Calculated properties

Ni at the (10-12)[1-210] symmetric tilt grain boundary in hcp Ru, one solute atom per 0.69 nm² by RPBE (remark: the same calculation in r2SCAN missed its lab check) -> lowest segregation energy, referenced to a substitutional site in bulk Ru (negative values favour segregation) -0.48 eV